Calculated properties

r2SCAN meta-GGA predicts that Au2ZnZr (space group #225) (remark: metallic, and in good metals electrons carry most of the heat) has a ratio of bulk modulus to shear modulus of 6.79, a speed of longitudinal sound waves of 3.68 km s⁻¹, a sound velocity v_T (shear mode) of 1.29 km s⁻¹, an average elastic wave velocity v_m of 1.47 km s⁻¹, a T_D of 167 K and a lower limit of lattice thermal conductivity of 0.51 W/m·K.
r2SCAN+rVV10 predicts that AuBa2IrN (space group #123) (remark: metallic, and in good metals electrons carry most of the heat) has a ratio of bulk modulus to shear modulus of 2.18, a speed of longitudinal sound waves of 3.63 km s⁻¹, a sound velocity v_T (shear mode) of 1.94 km s⁻¹, an average elastic wave velocity v_m of 2.16 km s⁻¹, a T_D of 221 K and a lower limit of lattice thermal conductivity of 0.49 W/m·K.